{"formula": "rutile TiO2", "sg": "P42/mnm, No. 136", "case": "biaxial ε_∥ = -1%, (001) plane", "xc": "DFT (PBEsol)", "remark": "without LO-TO splitting", "highest phonon wavenumber at q = 0 (without LO–TO splitting) [cm^-1]": 813, "experimental value": "unstrained TiO2 (rutile, P42/mnm): highest zone-centre phonon 826 cm⁻¹ (B2g, highest Raman-active mode)"}
{"formula": "ordered NiSe0.5Te0.5", "sg": "P-6m2, No. 187", "xc": "MACE-MPA-0 (machine-learned potential)", "atomic volume [Å³ per atom]": 17}
{"formula": "Sn3Ti2O10", "sg": "Cmmm, No. 65", "xc": "rigid-ion Morse (force field)", "polycrystalline shear modulus in the Voigt-Reuss-Hill approximation [GPa]": 122.9, "polycrystalline Young's modulus (Hill) [GPa]": 310.6, "total energy with respect to the Cmm2-ordered phase [meV atom⁻¹]": -1.937, "VRH Poisson's ratio": 0.264, "longitudinal sound velocity v_l (polycrystalline) [km s⁻¹]": 8.010, "transverse sound velocity v_t of the polycrystalline aggregate [km s⁻¹]": 4.537}
{"formula": "CaH12O6Br2", "sg": "P321, No. 150", "case": "+1% [0001] uniaxial strain, lateral dimensions fixed", "xc": "DFT (PBEsol)", "strain energy [meV atom⁻¹]": -0.051, "stress along the uniaxial loading direction (positive for tension) [GPa]": 0.322}
{"formula": "WTeS6", "sg": "P4/mmm, No. 123", "xc": "DFT (PBEsol)", "atomic volume [Å³ per atom]": 29}
{"formula": "ordered TiS1.5Se0.5", "case": "nanosheet", "xc": "DFT-LDA", "conduction band minimum below the vacuum level [eV]": 6.1}
{"formula": "Sn2LaKO6", "sg": "P4/mmm, No. 123", "case": "biaxial ε_∥ = -1.6%, (100) plane", "xc": "MACE-MPA-0 (machine-learned potential)", "atomic volume [Å³ per atom]": 14}
{"formula": "Mg2MnLa", "sg": "P4/mmm, No. 123", "xc": "DFT (PBEsol)", "density of states N(E) averaged over approximately E_F ± 0.2 eV [states/eV per atom]": 1.025, "Fermi-surface average of v_F [10⁵ m/s]": 3.311, "spin polarization near the Fermi level [%]": -12.96, "max. atomic spin moment m_s [μB]": 3.523}